1. unsaturated bond on a Si atom bonded to three other Si atoms, close to the interface of HfSiO$_4$ on Si(001), 0.6 Å into the Si from interface 1, the upper (001) face of Si against HfSiO4, total charge 0, reaction: Si-H → H in one of that atom's back bonds: HISS + transition-state theory with a kT/h prefactor (remark: one path at one site in one model; the same calculation in HSE06 missed its lab check) log10 k$_f$ (k$_f$ in s⁻¹, ZPE-corrected) at 125 °C -10.8, log10 k$_f$ (k$_f$ in s⁻¹, ZPE-corrected) at 400 °C -0.9, log10 k$_r$ (s⁻¹, ZPE-corrected, T = 125 °C) 10.9, log10 k$_r$ (s⁻¹, ZPE-corrected, T = 400 °C) 11.9
2. an O vacancy near the interface of orthorhombic Hf0.5Zr0.5O2(100) on amorphous SiO2, 1.8 Å into the amorphous SiO2 from interface 1, total charge 0, reaction: Si-Si + HF → Si-F + H-Si: HSE06 + transition-state theory with a kT/h prefactor (remark: one path at one site in one model; an end point may not be fully relaxed; may include a change elsewhere in the stack; not checked against measurements) log10 k$_f$ (k$_f$ in s⁻¹, ZPE-corrected) at 125 °C -7.4, log10 k$_f$ (k$_f$ in s⁻¹, ZPE-corrected) at 400 °C 1.1
3. V_O defect in the vicinity of the polar-face 4H-SiC/nitrided SiO$_2$ interface, 0.6 Å into the amorphous SiO2 from interface 2, the C face, (000-1), of 4H-SiC against nitrided SiO2, total charge 0, reaction: Si-C + H2 → Si-H + H-C: HSE06 + transition-state theory with a kT/h prefactor (remark: one path at one site in one model; the reactants have a lower arrangement; not checked against measurements) log10 k$_f$ (k$_f$ in s⁻¹, ZPE-corrected) at 125 °C -11.7, log10 k$_f$ (k$_f$ in s⁻¹, ZPE-corrected) at 400 °C -1.4
4. unsaturated bond on a Ge atom bonded to three other Ge atoms, close to the interface of GeO$_2$ on Ge(110), 0.8 Å into the Ge from interface 2, total charge 0, reaction: Ge• + H2 → Ge-H + H: r2SCAN+rVV10 + transition-state theory with a kT/h prefactor (remark: one path at one site in one model; the released atom ends up bonded, not free; not checked against measurements) log10 k$_f$ (k$_f$ in s⁻¹, ZPE-corrected) at 125 °C -1.0, log10 k$_f$ (k$_f$ in s⁻¹, ZPE-corrected) at 400 °C 4.9, log10 k$_r$ (s⁻¹, ZPE-corrected, T = 125 °C) 4.5, log10 k$_r$ (s⁻¹, ZPE-corrected, T = 400 °C) 8.2
5. near-interface Si-O bond (regular, non-defective) in SiO$_2$ on polar-face GaN, 1.3 Å into the amorphous SiO2 from interface 1, the Ga face, (0001), of GaN against SiO2, total charge 0, reaction: among the atoms of Si-O + HCl, a step that breaks O-H and forms O-H: RPBE + transition-state theory with a kT/h prefactor (remark: one path at one site in one model; a more direct path may be much lower; not checked against measurements) log10 k$_f$ (k$_f$ in s⁻¹, ZPE-corrected) at 125 °C 0.9, log10 k$_f$ (k$_f$ in s⁻¹, ZPE-corrected) at 400 °C 6.0, log10 k$_r$ (s⁻¹, ZPE-corrected, T = 125 °C) -1.4, log10 k$_r$ (s⁻¹, ZPE-corrected, T = 400 °C) 4.7
6. an O vacancy near the interface of SiO2 on Si(110), 2.6 Å into the amorphous SiO2 from interface 1, total charge 0, reaction: Si-Si + H2 → Si-H + H-Si: HISS + transition-state theory with a kT/h prefactor (remark: one path at one site in one model; may include a change elsewhere in the stack; not checked against measurements) log10 k$_f$ (k$_f$ in s⁻¹, ZPE-corrected) at 125 °C -16.3, log10 k$_f$ (k$_f$ in s⁻¹, ZPE-corrected) at 400 °C -4.2, log10 k$_r$ (s⁻¹, ZPE-corrected, T = 125 °C) -27.0, log10 k$_r$ (s⁻¹, ZPE-corrected, T = 400 °C) -10.5
7. Si DB backed by three O atoms near the Si$_{0.75}$Ge$_{0.25}$(110)/SiO$_2$ interface, Si$_{0.75}$Ge$_{0.25}$ strained to Si, 4.3 Å into the amorphous SiO2 from interface 2, total charge 0, reaction: Si-H + H′2 → Si-H′ + HH′: HISS + transition-state theory with a kT/h prefactor (remark: one path at one site in one model; the same calculation in HSE06 missed its lab check) log10 k$_f$ (k$_f$ in s⁻¹, ZPE-corrected) at 125 °C -21.9, log10 k$_f$ (k$_f$ in s⁻¹, ZPE-corrected) at 400 °C -7.4, log10 k$_r$ (s⁻¹, ZPE-corrected, T = 125 °C) -20.6, log10 k$_r$ (s⁻¹, ZPE-corrected, T = 400 °C) -6.7
8. unbroken Hf-O bond near the interface of monoclinic HfO$_2$(001) on top of amorphous SiO$_2$, 0.1 Å into the monoclinic HfO2 from interface 2, total charge 0, reaction: among the atoms of Hf-O + H2, a step that breaks Si-O and H-H and forms Si-H, Si-O and O-H: r2SCAN + transition-state theory with a kT/h prefactor (remark: one path at one site in one model; a more direct path may be much lower; not checked against measurements) log10 k$_f$ (k$_f$ in s⁻¹, ZPE-corrected) at 125 °C -16.5, log10 k$_f$ (k$_f$ in s⁻¹, ZPE-corrected) at 400 °C -4.2, log10 k$_r$ (s⁻¹, ZPE-corrected, T = 125 °C) 4.2, log10 k$_r$ (s⁻¹, ZPE-corrected, T = 400 °C) 8.0